When the Pt-B pair (PtSi–BSi) in Si (charge 0, spin 1/2, about C3v symmetry, nucleus: Si with 4 Si at 2.35 to 2.37 Å, 6.14 Å from the atom with the most spin, mean of 3 alike) is calculated with DD-PBE0 on HSE06 geometries, the net spin on the atom (in its Voronoi cell) is 0.033 electrons. When an Al atom (bonded to 5 O at 1.80 to 1.97 Å; 0.1 Å into the amorphous Al2O3 from the interface) in a stack of a-Al₂O₃ on a-InGa₃Zn₂O₈ is calculated with HSE06 ΔSCF (remark: atoms' shifts narrowly missed their lab check; one small model of the interface; the frozen core made Al's shifts 12% off in test molecules), the core-level Al 2p binding-energy shift (relative to the mean line inside the amorphous Al2O3) is 0.31 eV. We ran rev-vdW-DF2 on the reaction NiCp2* → Ni(Cp)* + (Cp)* on Si-terminated NiSi2(111) (remark: DFT didn't follow the whole path) and found that its Ni-C distance in the transition state (breaking bond) is 2.12 Å, its magnitude of the transition state's imaginary frequency (rigid slab) is 26 cm-1, its net Bader charge on the adsorbate in the transition state is -0.53 e and its zero-point correction to the forward barrier is -0.04 eV. We ran detailed balance with unit sticking on optB88-vdW//rev-vdW-DF2 on CH2CO adsorbed on Mo(111) (remark: the same calculation in rev-vdW-DF2 missed its lab check on binding energies) and found that its log10 of the desorption rate constant in s⁻¹ (200 °C) is -10.4, its log10 of the desorption rate constant in s⁻¹ (300 °C) is -5.6 and its log10 of the desorption rate constant in s⁻¹ (400 °C) is -2.2. When the gas-phase ion-pair formation e⁻ + C5Me5 → C10H14⁺ (SMILES C=C1C(C)=C(C)C(C)=C1C) + H⁻ + e⁻ (parent molecule: pentamethylcyclopentadienyl radical) is calculated with PBE0-D3(BJ)//ωB97X-D3(BJ) (remark: not checked against measurements), the thermochemical threshold energy at 0 K is 8.58 eV. We ran transition-state theory on optB88-vdW//r2SCAN+rVV10 on the reaction HfCl4 → HfCl3* + Cl* on clean (111) facet of Cu (at a gas pressure of 10 Pa, in a 0.88 nm² simulation cell) (remark: r2SCAN+rVV10 missed its lab check on sticking probabilities; the product can fall back, so it assumes a further step that takes 1 s) and found that its log10 of the net rate per site in s⁻¹, ignoring competing reactions (150 °C) is -3.9, its log10 of the net rate per site in s⁻¹, ignoring competing reactions (250 °C) is -5.5, its log10 of the net rate per site in s⁻¹, ignoring competing reactions (350 °C) is -6.5 and its log10 of the net rate per site in s⁻¹, ignoring competing reactions (450 °C) is -7.3. We ran r2SCAN on r2SCAN+rVV10 geometries on a freestanding ZrO₂ membrane with (001) faces and 6 cation layers, derived from the polar oIII polymorph (Pca2_1) (polar axis ∥ c, per 1×2 cell of 53 Å²: 2 OH⁻ on the positive face, 2 H⁺ on the negative face, 1 Sr-for-Zr substitutions, 1 O vacancy, with Sr in the surface cation layer at the positive end of the polarization) (remark: not checked against measurements) and found that its solution energy (taking up rock-salt SrO and giving off monoclinic ZrO2) is -1.228 eV per Sr. When the reaction O-[C3H9Si]* + HfCl4 → O-HfCl3* + [C3H9Si]Cl at a full inhibitor layer of (dimethylamino)trimethylsilane (bound by SiMe3(NMe2) + H* → SiC3H9* + C2H7N; 3.4 per nm²), less one molecule per cell, on amorphous InGaZnO₄ with 6.9 OH/nm² (slab cell with a surface area of 1.16 nm²) is calculated with ωB97M-V//r2SCAN+rVV10 (remark: not checked against measurements; includes a rearrangement of the surface; one patch of a glass that a learned potential made; the slab has a lower form), the reaction energy (from the separated reactants to the separated products) is -0.65 eV. We ran HSE06 hybrid DFT on an O vacancy near the interface of HfO₂/SiO₂ on Si(001) (bottom Si(001)/a-SiO₂ interface #4, 2.6 Å into the a-SiO₂, site bonded to 2 Si) (remark: one site in one model; one charge is only metastable; includes a wider rearrangement of the stack; not converged with the cell's size; this method missed its lab check; includes rebonding) and found that its mass-weighted displacement ΔQ between the charge states (+2/0) is 17.0 amu^½ Å. When the band of the symmetric C-H stretch of CH3 bonded to Si (3 modes per cell) at the reacting site after the step O-H* + SiMe3(NMe2) → O-SiMe3* + HNMe2 on hydroxylated monoclinic HfO2(-111), with 2.3 terminal OH and 2.3 bridging OH per nm² (1.3 nm² cell) is calculated with rev-vdW-DF2 (remark: such values missed their lab check in r2SCAN+rVV10; the product may have lower forms), the harmonic wavenumber (intensity-weighted mean) is 2927 cm-1. When an O atom (bonded to 3 In and 1 Zn at 1.98 to 2.59 Å) in a-InGaZnO (In:Ga:Zn = 3:1:2) (pristine, quenched model 2) is calculated with r2SCAN meta-GGA (remark: such values missed their lab check; a learned potential made the glass), the quadrupole coupling C_Q of ¹⁷O is 1.70 MHz and the field-gradient asymmetry η is 0.63. We ran ωB97X-D3(BJ) on gaseous c-C5F10⁻ (doublet, anion of: decafluorocyclopentane) and found that its shortest C-F bond length is 1.386 Å, its longest C-F bond length is 1.396 Å and its C-C bond length is 1.517 Å. We ran TASK on r2SCAN geometries on Ga-doped ZnO (P63mc, 2.78% of Zn sites substituted, 1.2×10²¹ cm⁻³) (periodically doped with neutral impurities, r2SCAN cell parameters from before doping, excluding SOC) (remark: not checked against measurements) and found that its number of free electrons per dopant is 1. When a Zn atom (neighbours O at 1.93, 1.95, 1.99 and 2.01 Å; nearest metal Zn at 2.86 Å; 4.47 Å from the defect) at an O vacancy holding two H (charge +1; as two H on metals; the missing O was bonded to 2 Ga and 1 Zn; nearest metals Zn at 1.8 Å, Ga at 1.9 Å, Ga at 2.2 Å, Ga at 3.0 Å and Ga at 3.3 Å) in non-crystalline Ga-Zn oxide of metal composition Ga:Zn = 2:1 is calculated with r2SCAN meta-GGA (remark: a learned potential made the glass; the structure isn't a minimum in HSE06; the isotropic part lacks core polarization; this form is never the stable one in HSE06), the isotropic ⁶⁷Zn hyperfine coupling is -5.6 MHz, the principal ⁶⁷Zn hyperfine value (smallest in size) is -2.2 MHz, the principal ⁶⁷Zn hyperfine value (middle in size) is -6.2 MHz and the principal ⁶⁷Zn hyperfine value (largest in size) is -8.5 MHz. When the reaction O-H* + Mo(PhEt)2 → O-Mo(PhEt)(PhEt·H)* (Mo(PhEt)2 = bis(ethylbenzene)molybdenum) at a full inhibitor layer of acetic acid (bound by AcOH + OH* → C2H3O2* + H2O; 3.4 per nm²) on amorphous SiO₂ with 4.1 OH/nm² (at a gas pressure of 10 Pa, in a 1.45 nm² simulation cell) is calculated with transition-state theory on HSE06-D3(BJ)//r2SCAN+rVV10 (remark: not checked against measurements; a spectator ligand has slipped on or left its metal; one patch of a glass that a learned potential made; the product can fall back, so it assumes a further step that takes 1 s; the slab has a lower form; with estimated vibrations), the log10 of the net rate per site in s⁻¹, ignoring competing reactions (150 °C) is -35.4, the log10 of the net rate per site in s⁻¹, ignoring competing reactions (250 °C) is -31.6 and the log10 of the net rate per site in s⁻¹, ignoring competing reactions (350 °C) is -29.1. We ran HSE06 hybrid DFT on titanium-doped ZrO₂ in the polar Pca2_1 phase, Ti on 18.8% of cation sites (0 GPa, Zr₂₆Ti₆O₆₄ quasirandom supercell, single configuration) (remark: not checked against measurements) and found that its mean optical permittivity is 4.82. We ran HISS on an O dangling bond (backed by one Si) with added H near the interface of SiO2 on Si(001) (a-SiO₂ side of interface 1, d = 4.0 Å) (remark: one site in one model; shallow levels aren't counted; a lower structure may be missing) and found that its stable charge across the gap of Si is 0.00 e. When SiCl₃OCH(CH₃)₂ on the Si-terminated (111) surface of C54-phase TiSi₂ is calculated with rev-vdW-DF2, the zero-point energy change on adsorption is 0.01 eV, the net Bader charge on the adsorbate is -0.08 e, the work function change on adsorption (one adsorbate per 1.36 nm²) is 0.13 eV and the highest harmonic wavenumber of the adsorbate is 3018 cm-1. We ran ωB97M-V/SMD//B3LYP-D4 with no outer waters on aqueous [Zr(C2H3O2)2(OH)2(H2O)] (distorted pentagonal bipyramidal, singlet, ligand bound by 4 carboxyl O; ligand, in any protonation state: acetate) and found that its lowest Wiberg bond order from Zr to the ligand's carboxyl O is 0.34, its highest Wiberg bond order from Zr to the ligand's carboxyl O is 0.37, its lowest Wiberg bond order from Zr to hydroxide is 0.86, its highest Wiberg bond order from Zr to hydroxide is 0.95 and its Wiberg bond order from Zr to water is 0.28. When the wet-etch step in which aqueous OH⁻ and N(CH₃)₄⁺ together break the Si-O bond of the SiO₂ model Si(OH)₂F-OSiH₃ (microsolvated by 3 additional H2O, c(preassociated etchant) = 1 mol/L, associative path) is calculated with ωB97M-V/SMD//B3LYP-D4 (remark: this method missed its lab check), the gas-phase electronic part of the Gibbs energy barrier at 25 °C is 53.0 kJ/mol, the continuum solvation part of the Gibbs energy barrier at 25 °C is 0.7 kJ/mol, the zero-point part of the Gibbs energy barrier at 25 °C is -3.8 kJ/mol, the thermal enthalpy part of the Gibbs energy barrier at 25 °C is -4.3 kJ/mol and the entropic (-TΔS) part of the Gibbs energy barrier at 25 °C is 7.9 kJ/mol. When gaseous Mo(NtBu)(OH)2 (name: (tert-butylimido)dihydroxomolybdenum) is calculated with B2GP-PLYP-D3(BJ)//ωB97X-D3(BJ) (remark: not checked against measurements; spin-contaminated), the anion vertical detachment energy is 1.24 eV. When a single Ag adatom on clean α-Al₂O₃(0001) is calculated with r2SCAN+rVV10 (remark: this method missed its lab check on barriers), the hopping diffusion barrier in the easiest direction is 0.134 eV. We ran r2SCAN with semicore states on a Ga atom (bonded to 4 O at 1.81 to 1.91 Å) in non-crystalline In-Ga oxide of metal composition In:Ga = 3:1 (pristine, quenched model 1) (remark: such values missed their lab check; a learned potential made the glass) and found that its quadrupole coupling C_Q of ⁷¹Ga is -15.8 MHz. When a neutral Ba atom interacting with a neutral Au atom in vacuum (lowest electronic state found, unrestricted calculation) is calculated with scalar-relativistic ωB97M-V (remark: unlike r2SCAN's), the net number of unpaired spins (0.45 Å apart) is 1.